Calculated properties

Q: What does LDA give for Pca2₁ HfO2 with 6.25% La on cation sites, compensated by vacancies on 1.56% of O sites ((111)-oriented film, ε = -3% (biaxial), one Hf30La2O63 special quasirandom structure, monodomain, x1 along the long cell axis, x3 along P referenced to fluorite) (remark: not checked against measurements)?
A: The piezoelectric constant d33,f of a clamped film (along its normal) is -6.08 pm/V.

Task: estimate the r2SCAN+rVV10 result for the reaction O-H* + AlEt3 → O-AlEt2* + C2H6 (AlEt3 = triethylaluminium) at a full inhibitor layer of (dimethylamino)trimethylsilane (bound by SiMe3(NMe2) + H* → SiC3H9* + C2H7N; 2.8 per nm²), less one molecule per cell, on a-SiO2 with an OH site density of 4.1 sites/nm² (1.45 nm² supercell) (remark: one patch of a glass that a learned potential made; the slab has a lower form).
Answer: Bader charge of the reacting H atom at the transition state 0.55 e, Bader charge of the reacting Al atom at the transition state 2.40 e and Bader charge of the reacting C atom at the transition state -0.62 e

Task: estimate the rev-vdW-DF2 result for the reaction HCOOH* → HCOO* + H* on W(110).
Answer: O-H distance in the transition state (breaking bond) 1.26 Å, magnitude of the transition state's imaginary frequency (rigid slab) 1333 cm-1, net Bader charge on the adsorbate in the transition state -1.21 e and zero-point correction to the forward barrier -0.19 eV

Task: estimate the PBE0-D3(BJ) result for gaseous PH2(SH).
Answer: dipole moment 0.50 D, HOMO energy -7.50 eV, theoretical HOMO-LUMO gap 6.80 eV, zero-point energy 71.0 kJ/mol, standard entropy at 298 K 267 J/(mol K) and harmonic wavenumber of the strongest infrared band 2401 cm-1